Calculated properties

formula, symmetry, system, method, result
BaGaGeH, P3m1, "+4.5% biaxial strain in the (11-20) plane, other dimensions held", PBE+D3, strain-induced change in total energy 25.03 meV/atom; average in-plane stress (tensile positive) 3.582 GPa
Sr₃Nb₂TiO₉, "P-3m1, #164", +1.5% uniaxial strain along [0001], MACE-MPA-0 (machine-learned potential), strain-induced change in total energy 1.674 meV/atom; uniaxial tensile stress (negative in compression) 2.726 GPa
LiGaGe, P63mc, +1% biaxial strain in the (0001) plane, rSCAN, strain-induced change in total energy 1.791 meV/atom; average in-plane stress (tensile positive) 1.617 GPa
BaSrTi₂O₆, "P4/mmm, #123", -1% uniaxial strain along [110], MACE-MPA-0 (machine-learned potential), strain-induced change in total energy 0.947 meV/atom; uniaxial tensile stress (negative in compression) -2.420 GPa
Ba₂TiSnO₆, "P4/mmm, #123", "+2.4% biaxial strain in the (001) plane, other dimensions held", PET-MAD-S 1.6+D3(BJ) (machine-learned potential), strain-induced change in total energy 18.09 meV/atom; average in-plane stress (tensile positive) 8.519 GPa
Y₂C₂N₄O, "C2/c, #15", +1% biaxial strain in the (001) plane, GGA-PBE, strain-induced change in total energy 1.343 meV/atom; average in-plane stress (tensile positive) 1.949 GPa
CsCdF₂I, "Pmmm, #47", +1% biaxial strain in the (001) plane, PET-OMat-S (machine-learned potential), strain-induced change in total energy 1.008 meV/atom; average in-plane stress (tensile positive) 0.570 GPa
4H-ZnS, "P6₃mc, #186", "-2.25% biaxial strain in the (0001) plane, other dimensions held", PBE+D3(BJ), strain-induced change in total energy 10.85 meV/atom; average in-plane stress (tensile positive) -4.217 GPa
CoNiSi₄, "R-3m, #166", +3% uniaxial strain along [0001], MACE-MPA-0 (machine-learned potential), strain-induced change in total energy 7.707 meV/atom; uniaxial tensile stress (negative in compression) 5.943 GPa
alpha-Bi, -, -1.5% biaxial strain in the (0001) plane, PET-OMat-S (machine-learned potential), strain-induced change in total energy 3.136 meV/atom; average in-plane stress (tensile positive) -0.895 GPa
ordered Ge₀.₂₅Si₀.₇₅O₂, "P321, #150", +1% biaxial strain in the (0001) plane, MACE-MPA-0+D3(BJ) (machine-learned potential), strain-induced change in total energy 0.701 meV/atom; average in-plane stress (tensile positive) 0.674 GPa
Sr₂HfSnO₆, "P4/m, #83", +1.6% uniaxial strain along [100], SevenNet-0 (machine-learned potential), strain-induced change in total energy 2.026 meV/atom; uniaxial tensile stress (negative in compression) 2.942 GPa